Computed values

When atomic selenium adsorbed on the (111) surface of Cu in Fm-3m (step-bound Se* with 1 Cu_edge, 1 Cu_terrace and 2 Cu_foot as bonded neighbors, 1 Se* per 7.6 Å of close-packed B step (triangular microfacet), unreconstructed vicinal (332), 11.7 Å terraces) is calculated with PBEsol (remark: not checked against measurements; on a coarse k-mesh; may be a saddle), the relative energy ΔE with respect to the preferred site at the step is 0.44 eV.
We ran PBEsol on adsorbed atomic Cl on the (0001) surface of Ru in P63/mmc (unreconstructed, with the A step (close-packed, with a square microfacet), on the vicinal (01-19) surface with terraces 10.5 Å wide on average, between A and B steps in turn, one Cl per 8.1 Å of step, with Cl at the step, in an fcc hollow, bonded to 1 Ru of the step's edge and 2 Ru of the terrace) (remark: not checked against measurements; on a coarse k-mesh; may be a saddle) and found that its relative energy ΔE with respect to the preferred site at the step is 0.28 eV.
When adsorbed atomic O on the (111) surface of Pt in Fm-3m (unreconstructed, with the B step (close-packed, with a triangular microfacet), on the vicinal (332) surface with terraces 12.8 Å wide, one O per 8.3 Å of step, with O at the step, bonded to 2 Pt of the step's edge and 1 Pt of the step's foot) is calculated with PBEsol (remark: not checked against measurements; on a coarse k-mesh; may be a saddle), the relative energy ΔE with respect to the preferred site at the step is 0.34 eV.
We ran PBEsol on atomic hydrogen adsorbed on the (110) surface of Mo in Im-3m (step-bound H with H–Mo bonds to 2 terrace and 1 step-base atoms, H–H spacing 8.1 Å along the step, steps running along [1-11] between 11.5 Å terraces on non-reconstructed vicinal (5 4 -1)) (remark: not checked against measurements; on a coarse k-mesh; may be a saddle) and found that its relative energy ΔE with respect to the preferred site at the step is 0.12 eV.